rev-vdW-DF2 run on Ta in place of one Ti atom 1.0 Å below the Si-terminated C49-TiSi2(021) surface, axes a < c < b (remark: this method missed its lab check on pure metals; the real surface would probably be partly covered by its own adatoms) finished: substitutional energy of Ta at the Ti site (μ_Ta and μ_Ti from the pure solids) = 0.54 eV, energy of segregation from the corresponding site 4.5 Å deep to this site (negative if favorable) = -0.07 eV